Calculated properties

amorphous In-Ga-Zn-O (In:Ga:Zn = 1:1:2), H atom (neighbours Ga at 1.66 Å (which has 4 O), In at 1.87 Å (5 O); nearest O at 2.34 and 2.43 Å) at interstitial H (charge -1; as H on metal; nearest metals Ga at 1.7 Å, In at 1.9 Å, Zn at 2.8 Å, Zn at 2.9 Å and Zn at 3.2 Å) by HSE06 on r²SCAN geometries (remark: such values missed their lab check, which had only other elements; a learned potential made the glass; usually not the lowest form at this charge) => ²H quadrupole coupling constant C_Q 0.094 MHz, η (EFG) 0.05
SiH3 adsorbed on Ru/Si-terminated CsCl-type RuSi(110) precovered with 2.1 tmm per nm², 0.97 nm² cell, tmm: trimethylenemethane by r²SCAN+rVV10//rev-vdW-DF2 (remark: the same calculation in rev-vdW-DF2 missed its lab check on clean surfaces) => energy of formation from SiH₄(g) and H₂(g) -1.63 eV, change in E_ads with respect to the pristine surface (positive = less strongly bound) -0.18 eV
amorphous In-Ga-Zn-O (In:Ga:Zn = 2:1:2), O atom (bonded to 3 In; 2.54 Å from the defect) at an O vacancy (charge 0; the missing O was bonded to 3 In and 1 Zn; nearest metals In at 1.7 Å, Zn at 1.8 Å, In at 2.1 Å, In at 2.6 Å and Zn at 3.5 Å) by LAK on r²SCAN geometries (remark: such values missed their lab check; a learned potential made the glass) => ¹⁷O quadrupolar coupling constant C_Q 3.97 MHz
N at the Σ7 (321)[-111] symmetric tilt grain boundary in bcc W, interstitial, 1.06 solute atoms per nm² by LAK + Landauer transport (remark: the same calculation in r2SCAN missed its lab check on pure metals' clean boundaries; may not be converged) => change in specific resistance relative to the clean grain boundary 0.090 fΩ m², resistance-area product 1.46 fΩ m², R̄ 51.5 %, ballistic Landauer conductance per unit area 0.3522 ×10¹⁵ S/m²
a-SiCN:H (21 at.% H, Si₄₆N₃₂C₂₆H₂₈), reaction Si-H + H2 → Si-H + H2 of one molecule with one Si-H bond, for cleavage of one typical Si–H bond of length 1.49 Å, Si center bound to 1 H, 2 N and 1 C, departing H bound to 1 Si by r²SCAN+rVV10 (remark: barely checked against measurements; the glass is a bond-switching model; other bonds change too; this glass's gap and easiest reactions may be those of defects; probably about 0.2 eV too low, to judge by coupled cluster on molecules) => saddle-point energy (isolated molecule + pristine glass taken as zero) 2.50 eV, transition-state energy above the molecule's lowest state beside the bond 2.65 eV
clean m-HfO₂(1̄11), ligand transfer O* + BBr3 → O-BBr2* + Br*, which hands Br to a top Hf atom (originally bonded to 6 O), periodic surface cell, 1.31 nm² in area by r²SCAN+rVV10 => Bader charge of the reacting Hf at the TS 2.69 e, Bader charge of the reacting O at the TS -1.56 e, Bader charge of the reacting B at the TS 1.97 e, Bader charge of the reacting Br at the TS -0.66 e
gaseous Zn(dmp)2⁺, doublet, cation of: bis(3-dimethylaminopropyl)zinc by ωB97X-D3(BJ) => shortest centre–ligand Zn–C bond distance 1.974 Å, center-to-ligand d_max(Zn–C) 2.430 Å, shortest centre–ligand Zn–N bond distance 2.060 Å, center-to-ligand d_max(Zn–N) 2.143 Å, carbon–zinc–carbon angle 107 deg, smallest ∠(C–Zn–N) 85 deg
hexagonal La2O3 in P-3m1, Al on La's site next to Sr on La's site, charge -1, C1 but nearly Cs symmetry by PBEsol at r²SCAN's lattice => mean separation of the defect's aluminum atom from 4 neighbouring oxygen atoms 1.811 Å
gas-phase ligand-exchange reaction ZrCl₄ + SiF₄ → ZrCl₃F + SiClF₃ by transition-state theory with Eckart tunneling on ωB97M-V//ωB97X-D3(BJ) (remark: not checked against measurements; part of the path wasn't followed, so the barrier may be higher) => log₁₀ reaction probability per collision (100 °C, high-pressure limit) -13.5, log₁₀ reaction probability per collision (200 °C, high-pressure limit) -11.6, log₁₀ reaction probability per collision (300 °C, high-pressure limit) -10.3, log₁₀ reaction probability per collision (400 °C, high-pressure limit) -9.4
AlH2(CH3O) adsorbed on Al-terminated D023-ZrAl3(110) by optB88-vdW//rev-vdW-DF2 (remark: the same calculation in rev-vdW-DF2 missed its lab check on binding energies) => G_ads (harmonic), 10 Pa, 200 °C -1.13 eV, G_ads (harmonic), 10 Pa, 300 °C -0.86 eV, G_ads (harmonic), 10 Pa, 400 °C -0.59 eV
amorphous In-Ga-Zn oxide (In:Ga:Zn = 1:3:6), In atom (bonded to 6 O at 2.07 to 2.36 Å), defect-free, quenched sample 7 by LAK on r²SCAN geometries (remark: such values missed their lab check, which had only other elements; a learned potential made the glass; the sign means little, as η is near 1) => C_Q(¹¹⁵In) -233 MHz
IrSi in Pnma, Ar trapped at a vacancy of Si, Ar next to 6 Ir and 2 Si, including the vacancy's formation, Ar taken from Ar gas, removed Si referred to the pure element by r²SCAN+rVV10 on rescaled r²SCAN geometries (remark: not checked against measurements) => solution energy without ZPE correction 8.23 eV, solution energy with zero-point vibrational energy (ZPVE) evaluated at the r2SCAN level 8.26 eV
SiCl2I2 adsorbed on Ni/Si-terminated NiSi(010) (axes b < a < c) by detailed balance with unit sticking on optB88-vdW//rev-vdW-DF2 (remark: the same calculation in rev-vdW-DF2 missed its lab check on binding energies) => log10 of the desorption rate constant in s⁻¹ at 200 °C 7.9, log10 of the desorption rate constant in s⁻¹ at 300 °C 9.3, log10 of the desorption rate constant in s⁻¹ at 400 °C 10.3
ZnO, Alᵢ defect, charge state +3, free-carrier scattering neglected, defect concentration 1 × 10²⁰ cm⁻³, directionally averaged by r²SCAN + T-matrix and Boltzmann transport (remark: this method missed its lab check on dopants that give free carriers; the defect's scattering is probably a little low; rough, as an atom is too loosely held to be harmonic; its structure depends on the supercell's size) => LTC at 300 K with a 20 nm boundary MFP 7.12 W/m-K, LTC at 300 K with a 100 nm boundary MFP 10.8 W/m-K, LTC at 300 K with a 1000 nm boundary MFP 14.8 W/m-K
Si₂Cl₆ on unpassivated, bare Pd(111), coverage 0.95 per nm², reacted: split into SiCl3 (on Pd), 2 × Cl (on Pd) and SiCl (on Pd), 1 Si-Si and 2 Si-Cl bonds opened by r²SCAN+rVV10 (remark: this method missed its lab check; other products may be lower) => energy change on reactive adsorption of the gas-phase molecule (negative if exothermic) -4.71 eV
β-Si3N4(0001) with 6.0 NH2 and 6.0 NH per nm², band of the skeletal bend at C bonded to three C and N (mixed with the skeletal bend at Mo bonded to four N; rock of CH3 bonded to C; one mode per cell) at the reacting site after the step N-H* + Mo(NtBu)2(NMe2)2 → N-Mo(NtBu)2(NMe2)* + HNMe2, 1.5 nm² cell by rev-vdW-DF2 (remark: such values missed their lab check in r2SCAN+rVV10; the product may have lower forms) => harmonic vibrational frequency 452 cm-1
the aqueous cleavage of the Si-O bond of SiF3-OSi(OH)3 (a cluster model of SiO2) by HF2⁻, 2 further explicit waters, etchant at 1 mol/L, associative path by LC-ωPBE-D3(BJ)/SMD//B3LYP-D4 (remark: this method missed its lab check) => ΔGRC relative to isolated reactants (T = 25 °C) 2.1 kJ/mol, free energy of intermediate 1 (adduct) at 25 °C with respect to the separated reactants -27.7 kJ/mol, Gibbs free energy of TS2 (Si–F bond formation with H transfer) relative to the separated reactants at 25 °C 3.9 kJ/mol, second-intermediate free energy referenced to the free reactants (adduct, 25 °C) -18.1 kJ/mol, Int3 adduct free energy vs. free reactants (25 °C) -36.4 kJ/mol, relative Gibbs energy of TS4 (Si-O bond breaking, 25 °C, separated reactants set to zero) -16.0 kJ/mol
MoCl₅ adsorption on Si(100)-2×1 with a single F on each atom of every dimer, coverage 0.85 per nm², reacted: split into MoCl4 (on Si) and Cl (on Si), 1 Mo-Cl bond opened by r²SCAN+rVV10 (remark: not checked against measurements; other products may be lower) => energy change on reactive adsorption of the gas-phase molecule (negative if exothermic) -0.75 eV
alpha-quartz SiO₂ in P3₂21, Ge_Si-Al_Si pair, total magnetic moment 2 μB for q = +1 and 1 μB for q = 0, metastable configuration at q = +1 by r2SCAN (remark: the pair isn't bound at some charges; one charge would lose its carrier to a band; depends on the cell's size) => mass-weighted atomic displacement between the relaxed +1 and 0 charge states 0.80 amu^½ Å, maximum atomic displacement between charge states +1 and 0 0.07 Å
corundum (Al₂O₃), Ca_Al defect, charge 0, spin 1/2, about C1 symmetry, nucleus: Al with 6 O at 1.80 to 2.15 Å, 1.86 Å from the atom with the most spin by r²SCAN on HSE06 geometries (remark: the isotropic part lacks core polarization) => ²⁷Al isotropic hyperfine coupling constant -18.6 MHz, ²⁷Al dipolar hyperfine coupling b (A∥ = a_iso + 2b) 0.35 MHz
reaction AlH* → Al* + H* on Al/Cu-terminated θ-CuAl2(101) by rev-vdW-DF2 (remark: this method missed its lab check) => activation energy from the adsorbed reactant 0.28 eV
the reaction CH* → C* + H* on Al/Cu-terminated η2-CuAl(001) (axes b < c < a) by rev-vdW-DF2 (remark: not checked against measurements) => ΔE of reaction with adsorbates at infinite separation 0.83 eV
zircon (ZrSiO₄), Rh_Si defect by HSE06 => dNN(Rh–O) at q = -4 1.98 Å, off-centre displacement of the Rh atom at charge -4 0.84 Å, dNN(Rh–O) at q = -5 1.98 Å, off-centre displacement of the Rh atom at charge -5 0.91 Å
clean β2(2×4)-reconstructed GaAs(001), reaction Zn(C2H5)2(g) → ZnC2H5* + C2H5* (dissociative adsorption) at the two atoms of one dimer (bare As and bare As), top-dimer site, 2.55 nm² simulation cell by r²SCAN+rVV10 => new Zn-As bond length in the product 2.41 Å, new C-As bond length in the product 1.99 Å